Computed values

Crystal, Symmetry, Method, Formation energy [eV/atom]
Sc7Hf, Immm, DFT-r2SCAN, 0.08
Y2Mg2Cu15, R-3m, DFT-r2SCAN, -0.12
NbS3, Cmcm, r2SCAN+rVV10, -0.92
La3CuAl3, C2/m, DFT-r2SCAN, -0.38